Calculated properties

Task: estimate the LDA result for MoCo3 [P63/mmc] (on the lattice of MoRh3).
Answer: calculated band gap 0.0 eV